Calculated properties

rev-vdW-DF2 gives an ordered monolayer of the amine C12H27N (R-NH2 → RNH2*, R = dodecyl) on bare CoSi2(111), ending in a Si-Co-Si trilayer (Γ = 4.1 molecules nm⁻², 2/cell) (remark: not checked against measurements) a work function of the bare surface of 5.32 eV.